DFT results

Formula & Space group & Theory & Remark & Mixing enthalpy with respect to Fm-3m TiC and Fm-3m HfC [meV atom⁻¹] \\
\hline
ordered Hf$_{0.75}$Ti$_{0.25}$C & Pm-3m & DFT (r2SCAN) & doubtful: it includes the strain energy of another functional's geometry & 43.58 \\